Simulation summary

| compound | space group | functional | remark | calculated band gap [eV] | measured |
|---|---|---|---|---|---|
| radium thulium indium selenide (Ra2TmInSe5) | Cmc21, orthorhombic | HSE06 | 4f levels left out | 2.05 | - |
| Rb2MgCl4 | I4/mmm | HSE06 | - | 6.24 | - |
| zirconium nickel gallium antimonide (Zr2Ni2GaSb) | I-42d, tetragonal | HSE06 with spin-orbit coupling | - | 0.71 | - |
| ordered HgSe0.875S0.125 | F-43m, cubic | HSE06 | - | 0.00 | - |
| Bi2Te3 | C2/m | evGW0 | - | 0.55 | Bi2Te3 (tetradymite-type, R-3m): band gap = 0.13 eV (300 K) |
| barium copper scandium telluride (BaCuScTe3) | Cmcm, orthorhombic | r2SCAN | - | 0.48 | - |
| Lu-Mg-Co compound Lu3MgCo2 | P4/mmm, tetragonal | r2SCAN | - | 0.00 | - |
| antiperovskite lithium oxybromide | Pm-3m, cubic | r²SCAN+rVV10 | - | 5.13 | - |
| LaN3O3SrTa2 | P1, triclinic | HSE06 | - | 2.06 | - |
| barium cobalt oxide (Ba8Co7O21) | Cc, monoclinic | r²SCAN+U | - | 0.95 | - |
| rubidium tin oxide (Rb2SnO2) | P212121, orthorhombic | HSE06 | - | 3.02 | - |
| cesium tetrafluoroberyllate | Pnma, orthorhombic | HSE06 | - | 9.25 | - |